Compound; Functional; Remark; Enthalpy of reaction at 298 K [kJ mol⁻¹]
gas-phase reaction CoH(PF3)4 → Co(PF3)4 + H; rev-vdW-DF2//PBE0-D3(BJ); not checked against measurements; 305.7